{"compound": "CuAu5Al4", "space_group": "Immm", "method": "DFT-r2SCAN", "absorption of a small sphere in water (400 to 700 nm) [μm²/μm³]": 16, "absorption of a small sphere in water (700 to 1350 nm) [μm²/μm³]": 3.8}
{"compound": "Mn₅Ge", "space_group": "Cmmm", "method": "DFT-r2SCAN", "absorption of a small sphere in water (400 to 700 nm) [μm²/μm³]": 15, "absorption of a small sphere in water (700 to 1350 nm) [μm²/μm³]": 6.0}